| Compound | Space group | Case | Theory | Result |
|---|---|---|---|---|
| iridarsenite (IrAs2) | - | electrons as charge carriers | HSE06 + spin-orbit coupling | Seebeck coefficient α for a doping density of 1e+18/cm³ at room temperature -560 μV K⁻¹; Seebeck coefficient α for a doping density of 1e+19/cm³ at room temperature -363 μV K⁻¹; Seebeck coefficient α for a doping density of 1e+20/cm³ at room temperature -182 μV K⁻¹; Seebeck coefficient α for a doping density of 1e+21/cm³ at room temperature -87 μV K⁻¹ |
| Mg2RhIrO8 | No. 65 | evaluated at temperature T = 600 K | r²SCAN | lattice thermal conductivity κ_L 11 W m⁻¹ K⁻¹; κ_L (isotopically pure) 11 W m⁻¹ K⁻¹; lattice thermal conductivity at a crystallite size of 100 nm 7.9 W m⁻¹ K⁻¹; lattice thermal diffusivity 3.1 mm²/s; C_V per unit volume 3.51 MJ/(m³ K); heat-capacity-weighted anharmonic phonon linewidth as a percentage of frequency 2.8 |